Relaxed structures from a DFT study of these cases:
- a layer of atomic F on the Mo(111) surface; 9.7 F atoms/nm²
- subsurface interstitial F under the Mo(111) surface
- inward diffusion of F at the Mo(111) surface
- outward diffusion of F at the Mo(111) surface
- the transition state for diffusion of F into the Mo(111) surface

They can include metastable forms, forms that only their symmetry keeps from distorting, and reference structures, such as a clean host or a free molecule. Many lattices were held, and may come from another functional. Learned potentials proposed many of the starting structures, and made any amorphous part.

A slab (5 F and 36 Mo atoms), relaxed in rev-vdW-DF2 with the first 9 atoms held:
41
Lattice="7.7127 0 0 -3.8564 6.6794 0 0 0 23.5" pbc="T T F"
Mo 2.571 0 5.5
Mo -1.286 2.227 5.5
Mo 2.571 4.453 5.5
Mo 5.142 0 6.409
Mo 1.286 2.227 6.409
Mo -2.571 4.453 6.409
Mo 0 0 7.318
Mo 3.856 2.227 7.318
Mo 0 4.453 7.318
Mo 2.574 0 8.079
Mo -1.287 2.229 8.079
Mo 2.569 4.45 8.079
Mo 5.141 0 9.071
Mo 1.286 2.228 9.071
Mo -2.57 4.452 9.071
Mo 0 0 9.957
Mo 3.856 2.226 9.98
Mo 0 4.453 9.98
Mo 2.559 0 10.878
Mo -1.28 2.216 10.878
Mo 2.577 4.463 10.878
Mo 5.143 0 11.78
Mo 1.285 2.225 11.779
Mo -2.571 4.454 11.78
Mo 0 0 12.741
Mo 3.856 2.227 12.681
Mo 0 4.453 12.681
Mo 2.622 0 13.605
Mo -1.311 2.27 13.605
Mo 2.546 4.409 13.604
Mo 5.158 0 14.51
Mo 1.277 2.212 14.51
Mo -2.579 4.467 14.51
Mo 0 0 15.214
Mo 3.856 2.226 15.305
Mo 0 4.453 15.305
F 5.973 0 16.443
F 0.871 1.507 16.443
F -2.985 5.173 16.443
F 3.856 2.231 17.172
F 0.002 4.45 17.172

A slab (5 F and 36 Mo atoms), relaxed in rev-vdW-DF2 with the first 9 atoms held:
41
Lattice="7.7127 0 0 -3.8564 6.6794 0 0 0 23.5" pbc="T T F"
Mo 2.571 0 5.5
Mo -1.286 2.227 5.5
Mo 2.571 4.453 5.5
Mo 5.142 0 6.409
Mo 1.286 2.227 6.409
Mo -2.571 4.453 6.409
Mo 0 0 7.318
Mo 3.856 2.227 7.318
Mo 0 4.453 7.318
Mo 2.567 0 8.075
Mo -1.284 2.225 8.074
Mo 2.574 4.455 8.075
Mo 1.288 2.225 9.067
Mo 5.138 4.456 9.071
Mo 1.288 6.679 9.07
Mo 0 0.001 9.979
Mo 3.858 2.224 9.957
Mo 0.003 4.454 9.957
Mo 2.582 -0.001 10.883
Mo -1.29 2.235 10.876
Mo 2.563 4.445 10.88
Mo 5.136 0.009 11.801
Mo 1.278 2.222 11.773
Mo -2.563 4.451 11.768
Mo 3.856 2.209 12.737
Mo -0.002 4.468 12.728
Mo 3.848 6.678 12.681
Mo 2.573 4.514 13.546
Mo 6.44 2.183 13.596
Mo -1.306 6.655 13.628
Mo 1.289 2.204 14.469
Mo 5.109 4.442 14.48
Mo 5.143 0.026 14.638
Mo 3.829 2.296 15.218
Mo -0.006 4.403 15.188
Mo 0.043 0.034 15.313
F 2.073 2.451 16.417
F 4.716 3.849 16.438
F 4.883 1.079 16.493
F 1.211 5.321 16.474
F 0.253 0.107 17.172

A slab (5 F and 36 Mo atoms), relaxed in rev-vdW-DF2 with the first 9 atoms held:
41
Lattice="7.7127 0 0 -3.8564 6.6794 0 0 0 23.5" pbc="T T F"
Mo 2.571 0 5.5
Mo -1.286 2.227 5.5
Mo 2.571 4.453 5.5
Mo 5.142 0 6.409
Mo 1.286 2.227 6.409
Mo -2.571 4.453 6.409
Mo 0 0 7.318
Mo 3.856 2.227 7.318
Mo 0 4.453 7.318
Mo -1.284 2.228 8.075
Mo 2.567 4.453 8.074
Mo -1.284 6.678 8.075
Mo 5.138 0 9.068
Mo 1.282 2.226 9.068
Mo -2.564 4.453 9.07
Mo 3.857 2.228 9.957
Mo 0 4.453 9.979
Mo -3.855 6.678 9.957
Mo 2.569 0.009 10.88
Mo 6.425 2.218 10.88
Mo 2.585 4.453 10.879
Mo 1.298 2.238 11.772
Mo 5.134 4.453 11.799
Mo 1.298 6.668 11.772
Mo 3.864 2.236 12.728
Mo -0.01 4.453 12.684
Mo -3.849 6.669 12.726
Mo -1.285 2.275 13.558
Mo 2.575 4.452 13.641
Mo -1.286 6.63 13.56
Mo 1.289 2.246 14.471
Mo 1.289 6.658 14.471
Mo 5.12 4.453 14.658
Mo 0.042 0.075 15.206
Mo 3.901 2.151 15.206
Mo 0.09 4.452 15.299
F 4.679 0.615 16.427
F 0.829 1.605 16.427
F 5.091 3.242 16.453
F -2.653 5.648 16.462
F 0.319 4.451 17.16

A slab (5 F and 36 Mo atoms), relaxed in rev-vdW-DF2 with the first 9 atoms held:
41
Lattice="7.7127 0 0 -3.8564 6.6794 0 0 0 23.5" pbc="T T F"
Mo 2.571 0 5.5
Mo -1.286 2.227 5.5
Mo 2.571 4.453 5.5
Mo 5.142 0 6.409
Mo 1.286 2.227 6.409
Mo -2.571 4.453 6.409
Mo 0 0 7.318
Mo 3.856 2.227 7.318
Mo 0 4.453 7.318
Mo 2.572 0.002 8.076
Mo 6.425 2.226 8.076
Mo 2.573 4.449 8.077
Mo 1.29 2.23 9.068
Mo 5.137 4.451 9.068
Mo 1.286 6.678 9.071
Mo 7.711 0.001 9.957
Mo 3.858 2.224 9.979
Mo 0 4.455 9.957
Mo -1.272 2.222 10.878
Mo 2.568 4.458 10.889
Mo -1.289 6.666 10.878
Mo 1.285 2.209 11.775
Mo -2.556 4.444 11.776
Mo 1.288 6.676 11.801
Mo 3.86 2.219 12.68
Mo 0.026 4.457 12.734
Mo 3.84 6.658 12.734
Mo 2.611 0.034 13.57
Mo 6.377 2.209 13.569
Mo 2.584 4.431 13.613
Mo 1.285 2.19 14.473
Mo -2.539 4.435 14.472
Mo 5.131 0.018 14.644
Mo -0.002 4.372 15.21
Mo -3.785 6.641 15.211
Mo 3.844 2.246 15.312
F 0.727 2.847 16.441
F -2.827 5.247 16.441
F 6.293 0.467 16.483
F 0.31 5.914 16.483
F 3.721 2.443 17.169

A slab (5 F and 36 Mo atoms), relaxed in rev-vdW-DF2 with the first 9 atoms held:
41
Lattice="7.7127 0 0 -3.8564 6.6794 0 0 0 23.5" pbc="T T F"
Mo 2.571 0 5.5
Mo -1.286 2.227 5.5
Mo 2.571 4.453 5.5
Mo 5.142 0 6.409
Mo 1.286 2.227 6.409
Mo -2.571 4.453 6.409
Mo 0 0 7.318
Mo 3.856 2.227 7.318
Mo 0 4.453 7.318
Mo 2.578 0.002 8.09
Mo 6.424 2.229 8.069
Mo 2.569 4.45 8.091
Mo 1.303 2.228 9.065
Mo 5.129 4.47 9.067
Mo 1.283 6.678 9.07
Mo 3.847 2.229 10
Mo 0 4.441 9.972
Mo -3.848 6.676 9.965
Mo -1.274 2.328 10.747
Mo 2.579 4.476 10.911
Mo -1.298 6.676 10.912
Mo 1.342 2.224 11.837
Mo 1.217 6.598 11.774
Mo 5.15 4.434 11.856
F 6.352 1.397 12.596
Mo 3.818 2.249 12.732
Mo -0.032 4.434 12.736
Mo -3.775 6.592 12.858
Mo 2.517 4.442 13.682
Mo -1.258 6.647 13.705
Mo -1.417 2.596 14.329
Mo 1.325 2.22 14.484
Mo 1.171 6.542 14.597
Mo 5.014 4.626 14.714
Mo 7.608 0.113 15.336
Mo 3.767 2.183 15.414
Mo -0.003 4.348 15.548
F 2.04 6.657 16.543
F 4.573 5.315 16.629
F 3.679 2.056 17.283
F 0.092 4.211 17.411

A slab (5 F and 36 Mo atoms), relaxed in rev-vdW-DF2 with the first 9 atoms held:
41
Lattice="7.7127 0 0 -3.8564 6.6794 0 0 0 23.5" pbc="T T F"
Mo 2.571 0 5.5
Mo -1.286 2.227 5.5
Mo 2.571 4.453 5.5
Mo 5.142 0 6.409
Mo 1.286 2.227 6.409
Mo -2.571 4.453 6.409
Mo 0 0 7.318
Mo 3.856 2.227 7.318
Mo 0 4.453 7.318
Mo 6.422 2.232 8.09
Mo 2.572 4.452 8.072
Mo -1.279 6.678 8.089
Mo 5.134 0.015 9.07
Mo 1.281 2.211 9.065
Mo 5.142 4.451 9.067
Mo 0.007 0.021 9.968
Mo 3.848 2.225 10
Mo 0.012 4.448 9.971
Mo 2.474 4.427 10.757
Mo -1.279 2.222 10.908
Mo -1.313 6.674 10.906
Mo 5.103 0.038 11.811
Mo -2.448 4.44 11.767
Mo 1.279 2.223 11.888
F 3.36 4.745 12.618
Mo 3.864 2.152 12.747
Mo 0.037 4.459 12.738
Mo -0.025 0.08 12.821
Mo 6.378 2.237 13.688
Mo -1.222 6.608 13.69
Mo 2.275 4.122 14.303
Mo 5.098 0.063 14.61
Mo 1.178 1.992 14.602
Mo -2.373 4.436 14.593
Mo 3.82 6.574 15.298
Mo 3.81 2.188 15.437
Mo 0.016 4.392 15.548
F 6 0.043 16.545
F 4.737 5.149 16.524
F 3.941 2.281 17.304
F 0.066 4.499 17.412

A slab (5 F and 36 Mo atoms), relaxed in rev-vdW-DF2 with the first 9 atoms held:
41
Lattice="7.7127 0 0 -3.8564 6.6794 0 0 0 23.5" pbc="T T F"
Mo 2.571 0 5.5
Mo -1.286 2.227 5.5
Mo 2.571 4.453 5.5
Mo 5.142 0 6.409
Mo 1.286 2.227 6.409
Mo -2.571 4.453 6.409
Mo 0 0 7.318
Mo 3.856 2.227 7.318
Mo 0 4.453 7.318
Mo -1.282 2.224 8.078
Mo 2.572 4.449 8.084
Mo -1.282 6.673 8.074
Mo -2.573 4.456 9.047
Mo 1.285 2.23 9.066
Mo 1.291 6.675 9.073
Mo 3.828 2.202 9.959
Mo 0.029 4.457 9.977
Mo 3.857 6.675 9.982
Mo 6.416 2.227 10.876
Mo 2.581 4.455 10.922
Mo -1.308 6.678 10.908
Mo 5.195 4.335 11.652
Mo 5.12 0.034 11.813
Mo 1.261 2.212 11.827
Mo 3.825 2.214 12.701
Mo 0.055 4.486 12.689
Mo 7.612 0.096 12.75
F -2.788 5.126 13.574
Mo -1.372 2.39 13.678
Mo 2.502 4.462 13.669
Mo 2.588 0.013 13.778
Mo 5.058 0.047 14.549
Mo 1.236 2.26 14.456
Mo 3.808 2.266 15.244
Mo -0.123 0.297 15.392
Mo -0.14 4.469 15.433
Mo -2.552 4.625 15.584
F 5.813 0.394 16.509
F 4.474 3.264 16.955
F -3.177 5.955 17.034
F 0.442 4.303 17.235

A slab (5 F and 36 Mo atoms), relaxed in rev-vdW-DF2 with the first 9 atoms held:
41
Lattice="7.7127 0 0 -3.8564 6.6794 0 0 0 23.5" pbc="T T F"
Mo 2.571 0 5.5
Mo -1.286 2.227 5.5
Mo 2.571 4.453 5.5
Mo 5.142 0 6.409
Mo 1.286 2.227 6.409
Mo -2.571 4.453 6.409
Mo 0 0 7.318
Mo 3.856 2.227 7.318
Mo 0 4.453 7.318
Mo 2.563 0.002 8.086
Mo -1.292 2.248 8.095
Mo 2.558 4.43 8.075
Mo 5.16 0.002 9.05
Mo 1.291 2.242 9.064
Mo 5.142 4.444 9.097
Mo 3.739 6.607 9.836
Mo 3.853 2.235 10.017
Mo 0.016 4.457 10.006
Mo 6.4 2.262 10.941
Mo -1.071 6.641 10.86
Mo 2.587 4.478 10.964
F 0.927 0.47 11.529
Mo 5.155 0.007 11.879
Mo 1.327 2.448 11.938
Mo 5.164 4.395 11.886
Mo 3.877 2.226 12.786
Mo -0.003 4.471 12.787
Mo 3.698 6.538 13.148
Mo 6.379 2.255 13.737
Mo 2.538 4.399 13.787
Mo -1.187 6.643 13.796
Mo 1.254 2.154 14.563
Mo 5.075 0.014 14.709
Mo -2.515 4.43 14.671
Mo 3.775 2.21 15.447
Mo 0.008 4.358 15.459
Mo 3.858 6.666 15.507
F -2.97 5.145 16.637
F 5.961 0.023 16.652
F 3.716 2.25 17.322
F 0.058 4.29 17.333

A slab (5 F and 36 Mo atoms), relaxed in rev-vdW-DF2 with the first 9 atoms held:
41
Lattice="7.7127 0 0 -3.8564 6.6794 0 0 0 23.5" pbc="T T F"
Mo 2.571 0 5.5
Mo -1.286 2.227 5.5
Mo 2.571 4.453 5.5
Mo 5.142 0 6.409
Mo 1.286 2.227 6.409
Mo -2.571 4.453 6.409
Mo 0 0 7.318
Mo 3.856 2.227 7.318
Mo 0 4.453 7.318
Mo 2.574 0.007 8.078
Mo -1.261 2.23 8.071
Mo 2.555 4.466 8.092
Mo 1.273 2.235 9.066
Mo 5.13 4.438 9.053
Mo 1.293 6.671 9.095
Mo 3.98 2.286 9.833
Mo 7.703 0.013 9.993
Mo -0.003 4.444 10.004
Mo -1.371 6.475 10.861
Mo 6.407 2.22 10.963
Mo 2.561 4.511 10.955
F 2.979 1.654 11.526
Mo 1.057 2.287 11.943
Mo 5.14 4.453 11.862
Mo 1.316 6.651 11.884
Mo -0.006 4.469 12.786
Mo 3.836 6.659 12.854
Mo 4.049 2.377 13.099
Mo 2.573 4.454 13.731
Mo -1.275 2.288 13.804
Mo -1.251 6.596 13.776
Mo 1.32 2.193 14.563
Mo -2.474 4.546 14.733
Mo 1.276 6.661 14.651
Mo -0.007 0.014 15.355
Mo 0.065 4.4 15.483
Mo 3.751 2.127 15.551
F 6.02 0.024 16.597
F -2.948 5.288 16.633
F 3.952 2.586 17.373
F 0.136 4.336 17.352

A slab (5 F and 36 Mo atoms), relaxed in rev-vdW-DF2 with the first 9 atoms held:
41
Lattice="7.7127 0 0 -3.8564 6.6794 0 0 0 23.5" pbc="T T F"
Mo 2.571 0 5.5
Mo -1.286 2.227 5.5
Mo 2.571 4.453 5.5
Mo 5.142 0 6.409
Mo 1.286 2.227 6.409
Mo -2.571 4.453 6.409
Mo 0 0 7.318
Mo 3.856 2.227 7.318
Mo 0 4.453 7.318
Mo 2.598 0.001 8.073
Mo 6.428 2.219 8.082
Mo 2.557 4.438 8.096
Mo 5.131 4.469 9.05
Mo 1.293 2.234 9.091
Mo 1.273 6.673 9.072
Mo -3.725 6.619 9.834
Mo 3.843 2.222 10.016
Mo -0.001 4.461 10.006
Mo -1.352 2.448 10.857
Mo 2.562 4.404 10.955
Mo -1.303 6.678 10.96
F 6.847 0.594 11.517
Mo 1.325 2.248 11.91
Mo -2.573 4.457 11.879
Mo 1.083 6.616 11.929
Mo 3.867 2.225 12.793
Mo -0.011 4.444 12.789
Mo -3.731 6.525 13.134
Mo 2.55 4.407 13.718
Mo 6.374 2.289 13.79
Mo -1.214 6.638 13.805
Mo 1.273 2.213 14.562
Mo 5.153 0.011 14.679
Mo -2.497 4.386 14.719
Mo 3.797 2.163 15.455
Mo 0.042 4.377 15.472
Mo -3.821 6.668 15.494
F 2.125 6.637 16.634
F 4.733 5.138 16.655
F 3.679 2.185 17.328
F 0.088 4.305 17.345

A slab (5 F and 36 Mo atoms), relaxed in rev-vdW-DF2 with the first 9 atoms held:
41
Lattice="7.7127 0 0 -3.8564 6.6794 0 0 0 23.5" pbc="T T F"
Mo 2.571 0 5.5
Mo -1.286 2.227 5.5
Mo 2.571 4.453 5.5
Mo 5.142 0 6.409
Mo 1.286 2.227 6.409
Mo -2.571 4.453 6.409
Mo 0 0 7.318
Mo 3.856 2.227 7.318
Mo 0 4.453 7.318
Mo 6.419 2.228 8.077
Mo 2.563 4.47 8.093
Mo -1.294 6.653 8.065
Mo 1.302 2.233 9.057
Mo -2.567 4.469 9.069
Mo 1.289 6.664 9.105
Mo 3.733 2.135 9.826
Mo 0.02 0.003 9.988
Mo -0.003 4.459 10.015
Mo -1.062 2.169 10.872
Mo 2.569 0.022 10.963
Mo 2.546 4.503 10.96
F 4.787 2.723 11.478
Mo 1.296 2.221 11.884
Mo -2.513 4.674 11.941
Mo 1.296 6.643 11.868
Mo 0.012 4.46 12.793
Mo -0.002 0.02 12.866
Mo 3.706 2.161 13.125
Mo 2.52 4.466 13.699
Mo -1.225 2.248 13.779
Mo -1.268 6.649 13.801
Mo 5.159 0.008 14.647
Mo -2.527 4.441 14.638
Mo 1.196 2.225 14.7
Mo 3.809 6.604 15.381
Mo 3.805 2.203 15.481
Mo -0.056 4.448 15.481
F 5.951 0.048 16.627
F 4.45 4.981 16.587
F 2.093 2.165 16.668
F -0.088 4.493 17.359

A slab (5 F and 36 Mo atoms), relaxed in rev-vdW-DF2 with the first 9 atoms held:
41
Lattice="7.7127 0 0 -3.8564 6.6794 0 0 0 23.5" pbc="T T F"
Mo 2.571 0 5.5
Mo -1.286 2.227 5.5
Mo 2.571 4.453 5.5
Mo 5.142 0 6.409
Mo 1.286 2.227 6.409
Mo -2.571 4.453 6.409
Mo 0 0 7.318
Mo 3.856 2.227 7.318
Mo 0 4.453 7.318
Mo -1.283 2.23 8.074
Mo 2.569 4.453 8.075
Mo -1.285 6.677 8.074
Mo 1.288 2.229 9.068
Mo -2.569 4.456 9.068
Mo 1.282 6.673 9.07
Mo 7.71 0 9.957
Mo 3.857 2.225 9.958
Mo -0.001 4.452 9.98
Mo 2.565 0.006 10.881
Mo 6.419 2.213 10.88
Mo 2.58 4.449 10.88
Mo 5.145 0.006 11.799
Mo 1.269 2.221 11.773
Mo 5.145 4.435 11.773
Mo 3.861 2.214 12.73
Mo 0.006 4.46 12.683
Mo 3.844 6.677 12.725
Mo 6.423 2.223 13.642
Mo 2.529 4.478 13.565
Mo -1.244 6.652 13.556
Mo 1.263 2.234 14.47
Mo -2.556 4.44 14.473
Mo 5.157 0.016 14.659
Mo 3.766 2.221 15.208
Mo -3.809 6.609 15.206
Mo -0.045 4.372 15.299
F 4.088 0.624 16.442
F 2.045 2.312 16.426
F -2.883 5.161 16.429
F 2.37 6.195 16.477
F -0.162 4.161 17.159
